Computed values

1. Al3P2As (#156), -0.75% uniaxial strain along [1-100]: PBE0@PBE calculated band gap 2.83 eV
2. CuInAg (#107): PBE calculated band gap 0.00 eV
3. Ti2SiGeO8 (#71), +1.5% biaxial strain in the (001) plane: HSE06 calculated band gap 2.75 eV
4. Sr3HfSn2O9 (#123): HSE06@PBE calculated band gap 3.72 eV
5. ordered WS1.5Se0.5, sheet: HSE06@PBE calculated band gap 2.40 eV
6. In4PAs2Sb (Cm), -2.25% biaxial strain in the (001) plane: WC calculated band gap 0.00 eV
7. Cs2PbO3 (#36), at 4 GPa: PBEsol calculated band gap 1.79 eV
8. ordered Al0.5In0.5N (#160), +1% biaxial strain in the (0001) plane: PBEsol calculated band gap 0.82 eV; vs experimental value: Al0.5In0.5N (alloy, wurtzite, P63mc): optical gap = 2.56 eV (film, sputtered on sapphire, degenerate n-type 10^20-10^21 cm-3, Burstein-Moss shifted)